Computed values

amorphous In-Zn oxide (In:Zn = 1:2), O atom (bonded to 2 In and 2 Zn; 3.62 Å from the defect) at interstitial H (charge +1; as a hydroxyl; nearest metals Zn at 2.3 Å, Zn at 2.4 Å, Zn at 2.5 Å, In at 2.6 Å and Zn at 2.7 Å)
functional: r2SCAN
remark: such values missed their lab check; a learned potential made the glass; includes a lasting rearrangement of the glass
quadrupole coupling C_Q of ¹⁷O: -3.28 MHz
field-gradient asymmetry η: 0.72

gaseous RhCl3, name: rhodium trichloride
functional: binary-encounter-Bethe (BEB) theory on G0W0 levels//ωB97X-D3(BJ)
remark: not checked against measurements; a ground state's spin is unsure
peak total electron-impact ionization cross section: 15.8 Å²
electron energy at the peak of the ionization cross section: 72 eV

gas-phase dissociative ionization e⁻ + BMe2(CH2SiMe3) → BMe2⁺ + CH2SiMe3 + 2 e⁻
functional: ωB97M-V//ωB97X-D3(BJ)
remark: not checked against measurements
thermochemical threshold energy at 0 K: 10.44 eV

Ru₄₈W₁₂C₄₀ in amorphous form, formed by rapid cooling of the melt
functional: PBEsol
remark: some light atoms bonded to each other; a learned potential made the glass
density: 11.2 g/cm³

wurtzite InN, C_In defect, charge state +1, off-center C, free-carrier scattering neglected, defect concentration 1×10²⁰ cm⁻³
functional: r2SCAN + T-matrix and Boltzmann transport
remark: this method missed its lab check on dopants that give free carriers; the defect's scattering is probably a little low
mean phonon-defect scattering rate from the force-constant change alone (0.5 THz): 0.20 ns⁻¹
mean phonon-defect scattering rate from the force-constant change alone (1 THz): 6.7 ns⁻¹
mean phonon-defect scattering rate from the force-constant change alone (1.5 THz): 120 ns⁻¹
mean phonon-defect scattering rate from the force-constant change alone (2 THz): 59 ns⁻¹
mean phonon-defect scattering rate from the force-constant change alone (3 THz): 97 ns⁻¹
mean phonon-defect scattering rate from the force-constant change alone (4 THz): 110 ns⁻¹

M-phase (P21/c) Hf₀.₅Zr₀.₅O₂ (1̄11) film with 6 layers of metal ions and vacuum on both sides, Hf and Zr in alternate planes, with 2 H2O taken up on each face, doped with 1 La for Hf and 1 interstitial H per 44 Å² cell, dopants in the middle layers
functional: r2SCAN+rVV10
remark: not checked against measurements
solution energy (taking up hexagonal La2O3 and H2O and giving off monoclinic HfO2): 0.775 eV per La

diamond-cubic Ge (space group Fd-3m), S on Ge's site next to Si on Ge's site, at the measured lattice, charge +1, spin 1/2, about Cs symmetry, nucleus: Si with 1 S at 2.26 Å and 3 Ge at 2.39 to 2.43 Å, part of the defect, 4.2 Å from the atom with the most spin
functional: HSE06
net spin on the atom (in its Voronoi cell): 0.013 electrons
net p spin on the atom (in its PAW sphere): 0.003 electrons
net d spin on the atom (in its PAW sphere): 0.001 electrons

amorphous InGaZnO_x (In/Ga/Zn molar ratio 2/1/2), O atom (bonded to 2 In and 1 Zn at 2.01 to 2.06 Å), quenched sample no. 6, free of defects
functional: r2SCAN
remark: such values missed their lab check; a learned potential made the glass
quadrupole coupling C_Q of ¹⁷O: 3.74 MHz
field-gradient asymmetry η: 0.61

γ-InSe (R3m) with As on 2% of the Se sites (3.4×10²⁰ cm⁻³), bulk layered crystal, periodic array of neutral dopants, site beside 3 In (in its layer's lower half, along z), at the undoped r2SCAN+rVV10 lattice, site symmetry 3m, no spin-orbit coupling
functional: TASK on r2SCAN+rVV10 geometries
remark: not checked against measurements; another form is close in energy, and other methods may prefer it
dopant scattering potential for holes (rms matrix element times cell volume, between states 0.62 Å⁻¹ apart and 0.27 eV from the band edge): 280 eV Å³

the gas-phase ligand exchange BBr3 + SiH(CH3)3 → BHBr2 + SiBr(CH3)3
functional: ωB97M-V//ωB97X-D3(BJ)
Eckart tunneling factor at the highest transition state (100 °C): 1
Eckart tunneling factor at the highest transition state (200 °C): 1
Eckart tunneling factor at the highest transition state (300 °C): 1
Eckart tunneling factor at the highest transition state (400 °C): 1

one H2S molecule on free-standing monolayer 1H-MoS2 with a vacancy of one Mo and all its six S neighbours, dissociated and chemisorbed
functional: r2SCAN+rVV10
remark: one such state, which may not be the lowest
distance of its centre of mass from the sheet's mid-plane: 1.41 Å
lateral distance of its centre of mass from the defect's centre: 1.39 Å
Bader charge of the molecule's atoms together: -0.83 e
shortest distance from the molecule's S to the sheet's Mo: 2.43 Å
shortest distance from the molecule's H to the sheet's Mo: 1.85 Å
longest S-H distance between the molecule's formerly bonded atoms: 2.923 Å

layered hexagonal phase of AlN containing zinc at 8.33% and zirconium at 8.33% of the cation sites, constrained to stay flat, epitaxially strained to the (0001) plane of the wurtzite phase at +1% biaxial strain, single Al₄₀Zn₄Zr₄N₄₈ SQS
functional: r2SCAN
remark: not checked against measurements
energy relative to the wurtzite film: 297.0 meV per formula unit